Q: What does ωB97M-V//ωB97X-D3(BJ) give for the gas-phase dissociation CH2FCF3⁺ → CH2FCF2 + F⁺ (parent molecule: 1,1,1,2-tetrafluoroethane) (remark: not checked against measurements)?
A: The dissociation energy at 0 K is 10.90 eV.

Q: What does ωB97M-V//ωB97X-D3(BJ) give for AsH2Br⁻(g) → AsHBr(g) + H⁻(g) (remark: not checked against measurements)?
A: The dissociation energy at 0 K is 3.24 eV.

Task: estimate the ωB97M-V//ωB97X-D3(BJ) result for the gas-phase dissociation NiHBr⁻ → NiBr⁻ + H (remark: not checked against measurements; a ground state's spin is unsure).
Answer: dissociation energy at 0 K 3.52 eV

Task: estimate the ωB97M-V//ωB97X-D3(BJ) result for SbO2(OH)⁻(g) → SbO(OH)(g) + O⁻(g) (remark: not checked against measurements).
Answer: dissociation energy at 0 K 3.63 eV

Task: estimate the ωB97M-V//ωB97X-D3(BJ) result for formation of the F⁺ fragment ion from gaseous RhOF⁺ by neutral loss of RhO (remark: not checked against measurements).
Answer: dissociation energy at 0 K 11.23 eV

Q: What does ωB97M-V//ωB97X-D3(BJ) give for the gas-phase dissociation CF2=CFCH=CH2⁻ → CH2CHCCF2⁻ + F (parent molecule: 1,1,2-trifluoro-1,3-butadiene) (remark: not checked against measurements)?
A: The dissociation energy at 0 K is 3.11 eV.

Task: estimate the ωB97M-V//ωB97X-D3(BJ) result for the gas-phase dissociation HfEt⁻ → Hf + C2H5⁻ (remark: not checked against measurements; an atom's spin-orbit lowering may be too small; more diffuse functions might bind the anion more; the ion is at best metastable).
Answer: dissociation energy at 0 K 2.91 eV

Q: What does ωB97M-V//ωB97X-D3(BJ) give for the gas-phase dissociation TiH2F2⁻ → TiHF2 + H⁻ (remark: not checked against measurements)?
A: The dissociation energy at 0 K is 3.40 eV.